Calculated properties

At the transition-state theory on HSE06-D3(BJ)//r2SCAN+rVV10 with a ωB97M-V cluster correction level, the reaction Br* + H* → HBr(g) (recombinative desorption) at two bonded surface atoms (Si-Br and Ge-H) on otherwise H-covered Si(110) (1.25 nm² cell) (remark: r2SCAN+rVV10 missed its lab check on barriers; the products lie above the transition state) shows a log10 of the rate constant of crossing the barrier in s⁻¹ (400 °C) of -4.8, a log10 of the rate constant of crossing the barrier in s⁻¹ (600 °C) of -0.5, a log10 of the rate constant of crossing the barrier in s⁻¹ (800 °C) of 2.1 and a log10 of the rate constant of crossing the barrier in s⁻¹ (1000 °C) of 3.9. At the transition-state theory on HSE06-D3(BJ)//r2SCAN+rVV10 level, the reaction MoF6 → MoF5* + F* (dissociative adsorption) on bare monoclinic HfO2(-111) (1.31 nm² cell) (remark: r2SCAN+rVV10 missed its lab check on barriers; a higher saddle may lie on the way; a lower path may exist; the saddle covers only a later part of the step) shows a log10 of the rate constant of crossing the barrier in s⁻¹ (from the start of the path, 100 °C) of 0.1, a log10 of the rate constant of crossing the barrier in s⁻¹ (from the start of the path, 200 °C) of 2.6, a log10 of the rate constant of crossing the barrier in s⁻¹ (from the start of the path, 300 °C) of 4.2 and a log10 of the rate constant of crossing the barrier in s⁻¹ (from the start of the path, 400 °C) of 5.4. According to transition-state theory on HSE06-D3(BJ)//r2SCAN+rVV10, the reaction O-H* + SiHCl3 → O-SiHCl2* + HCl (first ligand exchange) on alpha-cristobalite SiO2 (101) surface, single silanol coverage 4.9 /nm² (surface cell area 1.63 nm²) (remark: r2SCAN+rVV10 missed its lab check on barriers) has a log10 of the rate constant of crossing the barrier in s⁻¹ (from the adsorbed state, 300 °C) of 4.6 and a log10 of the rate constant of crossing the barrier in s⁻¹ (from the adsorbed state, 400 °C) of 5.6. At the transition-state theory on HSE06-D3(BJ)//r2SCAN+rVV10 level, the reaction Si3H8(g) + H* → Si2H5* + SiH4(g) (exchange with a surface group; the molecule's Si atom gives one of its own H atoms to the leaving group, and takes the surface's) at a surface Si atom on H-covered Si(110) (1.25 nm² cell) (remark: not checked against measurements) shows a log10 of the rate constant of crossing the barrier in s⁻¹ (from the adsorbed state, 800 °C) of 4.3 and a log10 of the rate constant of crossing the barrier in s⁻¹ (from the adsorbed state, 1000 °C) of 5.6. According to transition-state theory on r2SCAN+rVV10, the reaction N-Hf(C5H5)(NMe2)2* + NH3 → N-Hf(C5H5)(NH2)(NMe2)* + HNMe2 (co-reactant's ligand exchange; following N-H* + HfCp(NMe2)3 → N-Hf(C5H5)(NMe2)2* + HNMe2; the grafted Hf is bonded to one NH of the surface) on β-Si3N4 (0001) surface with NH2 and NH densities of 6.0 and 6.0 nm⁻², respectively (surface cell area 1.50 nm²) (remark: this method missed its lab check on barriers) has a log10 of the rate constant of crossing the barrier in s⁻¹ (from the adsorbed state, 300 °C) of 6.0 and a log10 of the rate constant of crossing the barrier in s⁻¹ (from the adsorbed state, 400 °C) of 6.8. At the transition-state theory on r2SCAN+rVV10 level, the etch step (*Ge)2(*GeCl)GeCl + H2O(g) + H2O(g) → (*Ge)2(*GeCl)Ge(OH) + HCl(g) + H2O(g) (H2O replacing Cl, with a second H2O as the proton's relay) on germanium (100) surface in the 2×1 reconstruction with one chlorine atom at each end of every dimer (1.28 nm² supercell) (remark: this method missed its lab check on barriers; a higher saddle may lie on the way; a lower path may exist; the products lie above the transition state; the saddle may be that of another motion) shows a log10 of the rate constant of crossing the barrier in s⁻¹ (from the adsorbed state, 25 °C) of -2.9, a log10 of the rate constant of crossing the barrier in s⁻¹ (from the adsorbed state, 250 °C) of 3.1 and a log10 of the rate constant of crossing the barrier in s⁻¹ (from the adsorbed state, 600 °C) of 6.2. At the transition-state theory on r2SCAN+rVV10 level, the reaction SiH2Cl* → SiHCl* + H* (decomposition of an adsorbed fragment; the group's H moves to a surface Si atom that is three or more bonds from its site, and its Si atom bonds to a surface C atom that is two bonds from its site) at the two atoms of one dimer (Si-SiH2Cl and Si-Cl) on otherwise clean Si(001)-(2×1) with one C substituent in the nearest equivalent top site unbonded to the site (surface cell area 2.36 nm²) (remark: this method missed its lab check on barriers; a lower path may exist; the reference surface relaxed to a lower form) shows a log10 of the rate constant of crossing the barrier in s⁻¹ (400 °C) of 1.9, a log10 of the rate constant of crossing the barrier in s⁻¹ (600 °C) of 4.4, a log10 of the rate constant of crossing the barrier in s⁻¹ (800 °C) of 5.9 and a log10 of the rate constant of crossing the barrier in s⁻¹ (1000 °C) of 7.0. At the transition-state theory on HSE06-D3(BJ)//r2SCAN+rVV10 level, the reaction N-H* + SiMe3(NMe2) → N-SiMe3* + HNMe2 (first ligand exchange) on AlN(10-10) passivated with NH2 on Al and H on N, one on each top-layer atom (surface cell area 0.93 nm²) (remark: r2SCAN+rVV10 missed its lab check on barriers) shows a log10 of the rate constant of crossing the barrier in s⁻¹ (from the adsorbed state, 100 °C) of -11.4, a log10 of the rate constant of crossing the barrier in s⁻¹ (from the adsorbed state, 200 °C) of -6.3, a log10 of the rate constant of crossing the barrier in s⁻¹ (from the adsorbed state, 300 °C) of -3.0 and a log10 of the rate constant of crossing the barrier in s⁻¹ (from the adsorbed state, 400 °C) of -0.6.